DFT results

Within transition-state theory on r²SCAN+rVV10, the reaction MoF5* + H2 → MoHF4* + HF on N-MoF5* on amorphous Si3N4 (4.3 NH2 nm⁻², 4.3 NH nm⁻²) formed from MoF6 and N-H* by HF elimination (1.16 nm² periodic slab, gas held at 10 Pa) (remark: not checked against measurements; its edge-sharing tetrahedra may be unusually reactive; one patch of a glass that a learned potential made; the precursor's own reaction is doubtful; the saddle may be that of another motion; the slab has a lower form) is found to have an activation energy of the reaction from the adsorbed state, from the local Arrhenius slope at 250 °C of 0.98 eV, a log10(ν / s⁻¹) of the reaction out of the adsorbed state at 250 °C of 9.2, a log10 of the forward rate constant from the adsorbed state (s⁻¹) at 250 °C of -0.2, a log10 k_r (reverse reaction, k_r in s⁻¹) at 250 °C of 11.9 and a log10 of the reactive sticking coefficient at 250 °C of -15.2.
Within CCSD(T)//ωB97X-D3(BJ), the gas-phase ion-pair formation e⁻ + SbH2Me → SbH2⁻ + CH3⁺ + e⁻ (remark: not checked against measurements) is found to have a thermochemical threshold E_th(0 K) of 10.83 eV.
the first transition state in the aqueous cleavage of the Si-Ge bond of SiH2(GeH3)-GeH3 (a cluster model of SiGe) by HF2⁻ with NH4⁺ (3 further explicit waters, etchant at 1 mol/L, its parts already together, associative path; at this point: Si-F forms and 2 H transfers) was studied in B3LYP-D4/C-PCM, where its silicon–germanium separation along the bond to the leaving group equals 2.388 Å, its imaginary frequency (absolute value) equals 144 cm-1, its incipient Si–F bond length equals 2.143 Å and its angle of the bond being formed to the leaving-group bond equals 86 deg.
GaCl3 on an a-HfO2 surface with an OH density of 6.7 nm⁻² (undissociated, 0.84 molecules/nm²) was studied in r²SCAN+rVV10 (remark: not checked against measurements; one small patch, and a learned potential made the glass; counts from the monomer, though the vapour can be largely dimers; a bond of the surface opens), where its ΔE_ads (negative means binding) equals -2.39 eV.
Within HSE06, a Si atom (bonded to 2 O at 1.63 to 1.64 Å and 2 Si at 2.34 to 2.37 Å; 0.5 Å into the Si from the Si/SiO2 interface at the channel's lower face) in a stack of HfO2/SiO2 on Si(001) (model 2) (remark: one small model of the interface) is found to have a Si IAO charge (ground state) of 1.10 e.
Within DD-RSH-CAM, a tantalum atom occupying a silicon lattice site (Ta_{Si}) in GeSi3 (P-4m2) (ordered alloy, 2g site coordinated by 2 Si and 2 Ge, mean distance 2.38 Å) (remark: spin-orbit coupling matters here, and is left out; less sure for a partly filled d or f shell; a charge may not be stable; this method missed its lab check) is found to have a (+1/0) thermodynamic transition level above the valence band edge of 0.47 eV, a (+1/0) thermodynamic transition level below the conduction band edge of 0.42 eV, a (0/−1) thermodynamic transition level above the valence band edge of 0.64 eV and a (0/−1) thermodynamic transition level below the conduction band edge of 0.26 eV.
single Hf atom on free-standing monolayer 1H-MoS2 with a V_MoS6 vacancy complex (one Mo and its six S neighbours missing) (landing site, 74 atoms in the sheet supercell) was studied in HSE06+rVV10 on r²SCAN+rVV10 geometries, where its top filled electronic level, measured from the vacuum level on the side where the atom sits equals -6.08 eV and its ε_LUMO relative to E_vac on the atom's side equals -5.53 eV.
AlFI2(ads) on NiAl(110) with Al/Ni termination was studied in rev-vdW-DF2 (remark: this method missed its lab check; a bond is so stretched that an adsorbate may be little more than its pieces; some starts fell apart, so it may be short-lived), where its binding energy to the surface (negative if bound) equals -2.18 eV and its ΔE_f [Al(s), HF(g), HI(g), H2(g) reference] equals -5.21 eV.
Within harmonic transition-state theory on RPBE//rev-vdW-DF2, the cleavage of the Al–N(CH3)2 bond in Al(N(CH3)2)(acac)* to form Al(acac)* and N(CH3)2* on Al/Co-terminated CoAl(110) (acac: acetylacetonate) is found to have a log10 of the forward rate coefficient in s⁻¹ at 200 °C of 2.5, a log10 of the forward rate coefficient in s⁻¹ at 300 °C of 4.3, a log10 of the forward rate coefficient in s⁻¹ at 400 °C of 5.6 and a log10 of the backward rate constant in site⁻¹ s⁻¹ at 300 °C and unit coverages of 7.1.
the gas-phase dissociative ionization e⁻ + Ge(vinyl)3 → Ge(vinyl)2 + C2H3⁺ + 2 e⁻ was studied in ωB97M-V//ωB97X-D3(BJ) (remark: not checked against measurements), where its thermochemical threshold E_th(0 K) equals 10.68 eV.
Within r²SCAN+rVV10//rev-vdW-DF2, CCHCHCHC(C)CHC adsorbed on Ru(10-11) (remark: the same calculation in rev-vdW-DF2 missed its lab check) is found to have a formation energy relative to CH4(g) and H2(g) of 7.41 eV.
The reaction C3H9OSi* + H2 → C3H10OSi + H* at a full inhibitor layer of (dimethylamino)trimethylsilane (bound by SiMe3(NMe2) + H* → SiC3H9* + C2H7N; 2.8 per nm²) on model native oxide of Cu: Cu2O(100), bridging OH coverage 5.6 per nm² (1.43 nm² periodic slab, gas held at 10 Pa) was studied in transition-state theory on HSE06-D3(BJ)//r²SCAN+rVV10 (remark: r2SCAN+rVV10 missed its lab check on layers' densities and losses; a higher saddle may lie on the way), where its log10 of the site-normalised net rate (s⁻¹) at 150 °C, parallel reactions not considered equals -8.2, its log10 of the site-normalised net rate (s⁻¹) at 250 °C, parallel reactions not considered equals -6.0, its log10 of the site-normalised net rate (s⁻¹) at 350 °C, parallel reactions not considered equals -4.5 and its log10 of the site-normalised net rate (s⁻¹) at 450 °C, parallel reactions not considered equals -3.5.